First-principles data

formula  case  functional  remark  result
amorphous In-Ga-Zn-O (In:Ga:Zn = 1:2:1)  O atom (neighbours Ga at 1.88 Å (which has 4 O), In at 2.07 Å (4 O), Zn at 2.09 Å (4 O), Ga at 2.11 Å (5 O); 2.47 Å from the defect) at an O vacancy (charge +2; the missing O was bonded to 2 In, 1 Ga and 1 Zn; nearest metals Ga at 2.1 Å, In at 2.3 Å, Zn at 2.6 Å, In at 3.1 Å and Zn at 3.3 Å)  r2SCAN ΔSCF  not checked against measurements; a learned potential made the glass; without the cell's charged background, about 0.2 eV higher per unit of positive charge  O 1s core-level shift (CLS) from the mean O binding energy in the pristine film 0.84 eV
amorphous HfO$_{2}$/monolayer WSe$_{2}$ stack  O atom (bonded to 1 H at 0.96 Å and 2 Hf at 2.13 Å; bonded to the added H; 1.6 Å into the amorphous HfO2 from the interface) at an O vacancy with added H (charge +3; 0.9 Å into the amorphous HfO2 from the interface) in a stack  r2SCAN ΔSCF on HSE06+D3(BJ) geometries  atoms' shifts narrowly missed their lab check; one small model of the interface; includes a wider rearrangement of the stack; an unsure alignment; atoms move off their sites; the passivant doesn't stay bonded at the defect  O 1s core-level shift relative to the same atom in the defect-free structure 2.85 eV
a-Al$_{2}$O$_{3}$/($\bar{2}$01) β-Ga$_{2}$O$_{3}$ heterostructure  O atom (bonded to 1 H at 0.97 Å and 3 Al at 1.97 to 2.02 Å; bonded to the added H; 0.9 Å into the amorphous Al2O3 from the interface) at interstitial H (charge +1; 0.5 Å into the amorphous Al2O3 from the interface) in a stack  r2SCAN ΔSCF on HSE06 geometries  atoms' shifts narrowly missed their lab check; one small model of the interface; the glass has partly ordered; includes this model's interface dipole  core-level O 1s binding-energy shift relative to the mean line inside the β-Ga$_{2}$O$_{3}$ without the defect 2.60 eV
amorphous ZrO$_{2}$/amorphous Al$_{2}$O$_{3}$ heterostructure  O atom (bonded to 1 Al at 1.76 Å and 2 Zr at 2.00 to 2.39 Å; 2.1 Å from the defect's centre; 0.4 Å into the amorphous ZrO2 from the interface) at an O vacancy (charge +1; spin moment 1 μB; 0.5 Å into the amorphous Al2O3 from the interface) in a stack  r2SCAN ΔSCF on HSE06 geometries  atoms' shifts narrowly missed their lab check; one small model of the interface; the mean of any spin-split line  O 1s core-level shift relative to the same atom in the defect-free structure 0.28 eV
amorphous Al$_{2}$O$_{3}$/amorphous In$_{3}$GaZn$_{2}$O$_{8}$ heterostructure  O atom (bonded to 2 Al at 1.93 to 1.98 Å, 1 Zn at 1.98 Å and 1 In at 2.18 Å; 3.0 Å from the defect's centre; 0.5 Å into the amorphous In3GaZn2O8 from the interface) at an In vacancy with added H (charge -2; 2.3 Å into the amorphous In3GaZn2O8 from the interface) in a stack  HSE06 ΔSCF  atoms' shifts narrowly missed their lab check; one small model of the interface; includes a wider rearrangement of the stack; atoms move off their sites  O 1s core-level shift relative to the same atom in the defect-free structure -0.21 eV
SiO$_{2}$ on unstrained Si$_{0.25}$Ge$_{0.75}$(001)  O atom (bonded to 2 Si at 1.64 to 1.65 Å with an angle of 157°; 3.5 Å from the defect's centre; 1.8 Å into the amorphous SiO2 from the interface) at a Ge dangling bond (backed by two Ge and one Si) (charge 0; spin moment 1 μB; 0.5 Å into the Si0.25Ge0.75 from the interface) in a stack  PBEsol ΔSCF on HSE06 geometries  atoms' shifts narrowly missed their lab check; one small model of the interface; the alloy is an ordered stand-in; the mean of any spin-split line  O 1s XPS peak shift toward higher binding energy from the average position inside the amorphous SiO$_{2}$ before the defect is introduced -0.52 eV
clean (111) surface of aluminum  O atom (in C6MoO5; bonded to C; one of 5 alike) of reacted Mo(CO)6 (split into C6MoO5 (on Al) and O (on Al)), coverage 0.91 per nm²  r2SCAN ΔSCF on r2SCAN+rVV10 geometries  not checked against measurements; other products may be lower  core-level shift (CLS) of O 1s, after addition of the surface's pre-adsorption work function, with respect to O bound to C in the free hexacarbonylmolybdenum(0) molecule -2.93 eV; initial-state part of the O 1s shift (relative to O bonded to C in gaseous hexacarbonylmolybdenum, after adding the adsorbate-free surface's work function) -0.99 eV; final-state (screening) part of the O 1s shift (relative to O bonded to C in gaseous hexacarbonylmolybdenum, after adding the adsorbate-free surface's work function) -1.94 eV
zinc-blende ZnS(110), with one H2S for each top Zn, a third of them split into SH and H  O atom (bonded to S and Zn of the surface) of reacted O3 (split into HO2 (with H from the slab, on S) and HOS (with SH from the slab, on Zn)), coverage 0.82 per nm²  r2SCAN ΔSCF on r2SCAN+rVV10 geometries  not checked against measurements; the surface is metastable, as it has a lower form; other products may be lower  chemical shift ΔE$_{b}$ of the oxygen 1s binding energy relative to oxygen bonded to oxygen in O$_{3}$ vapour -4.16 eV; O 1s BE shift due to initial-state effects (reference: O attached to one O in an isolated O$_{3}$ molecule) -1.80 eV; screening contribution to the O 1s binding energy shift vs. O bonded to O in gaseous O$_{3}$ -2.36 eV